| Formula | Symmetry | Theory | m*<sub>DOS</sub>,h (HSE06) [m₀] |
|---|---|---|---|
| α-BaZn<sub>2</sub>As<sub>2</sub> | - | HSE06 with spin-orbit coupling where it matters, at 300 K | 0.36 |
| BeO | P42/mnm | HSE06 with spin-orbit coupling where it matters, at 300 K | 3.43 |